Q: What does DFT (r2SCAN) give for Co2CeP2 (#139) (remark: doubtful)?
A: The V/N is 14.4 Å3/atom.